{"compound": "Y₃Si₅ON₉", "space_group": "Pbcm", "method": "AMSET (on r2SCAN's bands)", "μn (photodiode) [cm² V⁻¹ s⁻¹]": 21.7, "μp in the photodiode [cm² V⁻¹ s⁻¹]": 21.7}